Q: What does SevenNet-l3i5 (machine-learned potential) give for Nb2TiCrN4 in #74?
A: The lowest Γ-point phonon frequency excluding acoustic modes (imaginary reported as negative) is -169.6 1/cm.

Q: What does GGA-PBEsol give for Li2NbVS4 in #187?
A: The lowest Γ-point phonon frequency excluding acoustic modes (imaginary reported as negative) is 66.04 1/cm.

Task: estimate the GGA-PBEsol result for GaBPAs in #160 (ε_biax = -1.2% in the (0001) plane).
Answer: lowest Γ-point phonon frequency excluding acoustic modes (imaginary reported as negative) 96.90 1/cm

Task: estimate the GGA-PBEsol result for Y2S2Te in #139.
Answer: lowest Γ-point phonon frequency excluding acoustic modes (imaginary reported as negative) -45.82 1/cm, photon energy at which the absorption coefficient reaches 10 μm⁻¹ 1.554 eV, spectral reflectance at 589 nm 32.28 %, refractive index n (λ = 589 nm) 3.542, imaginary refractive index (589 nm) 0.540 and refractive index n (λ = 193 nm) 1.555

Task: estimate the PET-OMAD-S (machine-learned potential) result for NaCu2LaP2 in #164.
Answer: lowest Γ-point phonon frequency excluding acoustic modes (imaginary reported as negative) 102.0 1/cm

Task: estimate the MACE-MPA-0 (machine-learned potential) result for Sr2CoZnO2S2 in #156.
Answer: lowest Γ-point phonon frequency excluding acoustic modes (imaginary reported as negative) 58.61 1/cm

Q: What does GGA-PBEsol give for Ta6Te in #15?
A: The lowest Γ-point phonon frequency excluding acoustic modes (imaginary reported as negative) is 41.84 1/cm.

Q: What does MACE-MPA-0 (machine-learned potential) give for Nb2Co3Ag2 in #160?
A: The lowest Γ-point phonon frequency excluding acoustic modes (imaginary reported as negative) is 35.12 1/cm.

Q: What does GGA-PBEsol give for Pb2CdBeS4 in #156?
A: The lowest Γ-point phonon frequency excluding acoustic modes (imaginary reported as negative) is -30.89 1/cm.

Task: estimate the PET-OMAD-S (machine-learned potential) result for BaAl4 in #139 (ε_biax = -0.75% in the (001) plane).
Answer: lowest Γ-point phonon frequency excluding acoustic modes (imaginary reported as negative) 75.01 1/cm

Task: estimate the PET-OMat-S (machine-learned potential) result for NbWAgCu in #25.
Answer: lowest Γ-point phonon frequency excluding acoustic modes (imaginary reported as negative) -74.36 1/cm

Task: estimate the r²SCAN+D3(BJ) result for C20H12N4S4 in #15.
Answer: lowest Γ-point phonon frequency excluding acoustic modes (imaginary reported as negative) 25.34 1/cm